DFT results

Within HSE, a neutral Si vacancy (site 2 of 3) in Y2Ir3AuSi4 in C222 (40-atom cell) is found to have a density of states within about 0.4 eV of the Fermi energy of 0.433 states/eV per atom.

A Nb-on-Ta substitution in ZrTaS$_2$Te$_2$ in P3m1, trigonal (1 in 4) was studied in HSE06+D3(BJ), where its density of states within about 0.4 eV of the Fermi energy equals 0.386 states/eV per atom.